{"formula": "niobium carbide (NbC)", "sg": "Fm-3m", "case": "osmium substitutional on carbon", "xc": "RPBE on r2SCAN geometries", "remark": "not checked against measurements; the ideal crystal is unstable in this method", "defect formation energy of dissolved Os, carbon chemical potential from diamond, Os from its bulk [eV]": 5.97}
{"formula": "molybdenum nitride (MoN)", "sg": "Pnma", "case": "sulfur interstitial defect, lowest-energy site, S kicks out N and occupies its site, S coordinated by 6 Mo and 7 N, host N displaced off-lattice, S referenced to gas-phase S2", "xc": "r²SCAN", "remark": "not checked against measurements; the defect's cell may have distorted, which slightly raises its energy; the small cell strains the interstitial, raising its energy", "E_sol (no ZPE) [eV]": 3.44, "ZPE-corrected solution energy [eV]": 3.50}
{"formula": "additional indium atom in the amorphous CaMgSi2O6 matrix", "case": "for q = 0, averaged over cells with only the lowest-energy site of each counted", "xc": "HSE06 on r2SCAN geometries", "remark": "not checked against measurements; a learned potential made the glass", "solution energy relative to a free indium atom [eV]": 0.54}
{"formula": "additional germanium atom in the amorphous La2O3 matrix", "case": "net charge +3, Fermi energy at midgap, cell average over ground-state sites", "xc": "r²SCAN", "remark": "not checked against measurements; a learned potential made the glass; an electronic state is unsure; the glass settled further in some cells", "dissolution energy relative to bulk Ge [eV]": 0.67, "solution energy relative to a free germanium atom [eV]": -3.21}